reaction Ti(CH3)2Cp2* → Ti(cyclo[CCHCHCHCH])(CH3)2(Cp)* + H* on Si-terminated C54-TiSi2(111) precovered with 13.2 H per nm², supercell area of 1.82 nm² by harmonic transition-state theory on rev-vdW-DF2 (remark: this method missed its lab check on clean surfaces' barriers; the surface itself rearranges; the layer rearranges into a lower form than its reference; the layer has a lower arrangement that the search missed; counts from the reactant's rearranged layer; the top may be too high, as its layer is in a higher form than the reactant's; the search may have missed a lower arrangement of the layer; may include a further rebuilding of the surface; may be too fast, as any rise to the separated fragments isn't counted) → lg(k_fwd/s⁻¹) at 200 °C -3.8, lg(k_fwd/s⁻¹) at 300 °C -1.1, lg(k_fwd/s⁻¹) at 400 °C 0.9